1. α-cristobalite SiO₂(101) surface with 4.9 NH₂ groups per nm², reaction NH2* + BuSH → SBu* + NH3 (BuSH = butanethiol), surface cell area 1.63 nm², p = 10 Pa: transition-state theory on ωB97M-V//r²SCAN+rVV10 (remark: r2SCAN+rVV10 missed its lab check on sticking probabilities; a higher saddle may lie on the way; the slab has a lower form; the surface is metastable, as it has a lower form) Arrhenius parameter Ea for the rate constant from the adsorbed state at 250 °C 1.14 eV, log10 k_fwd (k_fwd in s⁻¹, adsorbed reactant) at 250 °C -0.2, log10 of the rate constant of the reverse reaction in s⁻¹ at 250 °C 10.6, decadic logarithm of the reaction probability per incident molecule at 250 °C -11.8